DFT results

When ZrWGe in P-62m (same cell size and shape as TiWGe) is calculated with GGA-PBEsol, the bulk resistivity at room temperature is 84.5 μΩ·cm.
When BiSbSTeSe in Cm is calculated with rVV10, the polycrystalline shear modulus in the Voigt-Reuss-Hill approximation is 20.53 GPa, the modulus of elasticity (Hill average) is 51.78 GPa, the max. Γ phonon freq. (computed cell) is 222.4 cm-1, the mixing energy relative to BiSbSTe2 and BiSbSSe2 in the C2/m structure is 5.112 meV/atom and the Poisson's ratio (Voigt–Reuss–Hill average) is 0.261.
We ran DFT-LDA on LaYTa2O8 in P2 (+2.4% biaxial strain in the (001) plane) and found that its calculated energy gap is 3.89 eV.
When Mg2CdPd3Zn2 in Immm is calculated with GGA-PBEsol, the mean atomic volume is 15.4 A^3/atom.
When InGa5As6 in R3 is calculated with MS-PBEl, the direction-averaged hole mass mh (harmonic mean) is 0.066 m_e.
We ran PET-OMAD-S (machine-learned potential) on ordered Hf0.75Zr0.25C in Pm-3m and found that its polycrystalline shear modulus in the Voigt-Reuss-Hill approximation is 152.9 GPa, its modulus of elasticity (Hill average) is 373.3 GPa, its max. Γ phonon freq. (computed cell) is 554.0 cm-1, its mixing energy relative to ZrC and HfC in the Fm-3m structure is 3.421 meV/atom, its Poisson's ratio (Voigt–Reuss–Hill average) is 0.221 and its speed of sound (longitudinal, polycrystalline) is 6.139 km/s.
We ran r²SCAN+rVV10 on ZrHfS3Te in P3m1 (+1% (0001) biaxial strain) and found that its lowest zone-center optical phonon frequency (negative if imaginary) is 18.58 cm-1.
When CdHgMn2Te4 in P3m1 is calculated with AM05 (remark: not the ground state; doubtful: it includes the strain energy of another functional's geometry), the formation energy per atom is -0.08 eV per atom.
When BaZn3Si in I4mm is calculated with GGA-PBEsol (remark: doubtful: two programs disagree under PBEsol), the mean atomic volume is 20.3 A^3/atom.
We ran HSE on Ti3Ir in Fm-3m and found that its speed of sound (longitudinal, polycrystalline) is 5.191 km/s, its vt (polycrystal) is 2.147 km/s and its ΘD (elastic) is 291.8 K. As measured, Ti3Ir (A15, Pm-3n) has a Debye temperature of 238 K.
We ran vdW-DF-C09 on MgV4AlC2 in P-6m2 and found that its formation energy per atom is -0.44 eV per atom.
When RbCdIrBr6 in P312 is calculated with r²SCAN, the formation energy per atom is -1.09 eV per atom.
We ran r²SCAN on Cs3NaMoWO8 in P3m1 (-0.5% biaxial strain in the (0001) plane) and found that its lowest zone-center optical phonon frequency (negative if imaginary) is 36.52 cm-1, its direction-averaged optical dielectric constant is 2.739, its mean long-wavelength refractive index is 1.655 and its optical birefringence (extraordinary minus ordinary) is 0.031.
When InGa3AsSb3 in R3m is calculated with GGA-PBEsol, the lowest zone-center optical phonon frequency (negative if imaginary) is 30.64 cm-1.
We ran r²SCAN on ordered Ge0.25Si0.75 in R3m (+0.8% (0001) biaxial strain) and found that its mean atomic volume is 21.0 A^3/atom.
When Al4AsN3 in P3m1 is calculated with PET-OMAD-S (machine-learned potential), the formation energy per atom is -0.97 eV per atom.
When NiCoO2 in R-3m (+1.2% (0001) biaxial strain) is calculated with MACE-MPA-0 (machine-learned potential) (remark: without LO-TO splitting), the highest-frequency Γ mode without LO–TO splitting is 592 cm-1.
We ran GGA-PBEsol on Ag2SnSb in R-3m and found that its electronic density of states near the Fermi level (within about 0.2 eV) is 0.376 states/eV per atom, its avg. Fermi velocity vF is 10.42 10⁵ m/s, its direction-averaged ωp is 7.369 eV, its ab-plane unscreened plasma frequency is 6.834 eV, its bare c-axis plasma frequency ωp,c is 8.336 eV and its orientation-averaged ρλ product is 10.18 10⁻¹⁶ Ω m².
We ran GGA-PBEsol on Li2Ga2S3Se in C2 and found that its direction-averaged hole mass mh (harmonic mean) is 0.551 m_e, its polycrystalline shear modulus in the Voigt-Reuss-Hill approximation is 20.47 GPa, its modulus of elasticity (Hill average) is 53.26 GPa, its Poisson's ratio (Voigt–Reuss–Hill average) is 0.301 and its speed of sound (longitudinal, polycrystalline) is 4.648 km/s.
We ran r²SCAN on Rb4H4TeS3 in P1 (same cell size and shape as K4H4TeS3) (remark: without LO-TO splitting) and found that its highest-frequency Γ mode without LO–TO splitting is 4302 cm-1.
When BeZnTe2 in P3m1 is calculated with optPBE-vdW, the single-crystal elastic constant C13 is 22.13 GPa, the single-crystal elastic constant C33 is 108.3 GPa, the single-crystal elastic constant C44 is 23.30 GPa, the Poisson's ratio (Voigt–Reuss–Hill average) is 0.258, the speed of sound (longitudinal, polycrystalline) is 4.042 km/s and the vt (polycrystal) is 2.308 km/s.
When In2AlN3 in P-3m1 (under an applied pressure of 6 GPa) is calculated with PET-OMat-S (machine-learned potential), the mean κ_lat (T = 300 K) is 7.973 W/mK, the κL perpendicular to c at room temperature is 7.797 W/mK, the c-axis component of the lattice thermal conductivity tensor at room temperature is 8.324 W/mK and the lattice thermal conductivity (κxx + κyy + κzz)/3 at room temperature with one isotope per element is 7.979 W/mK.
When Rb3CuI2 in Immm is calculated with HSE, the calculated energy gap is 2.67 eV.
When Cd3ZnS2Te2 in R3m is calculated with rMS-RPBEl (remark: doubtful: it includes the strain energy of another functional's geometry), the formation energy per atom is -0.48 eV per atom.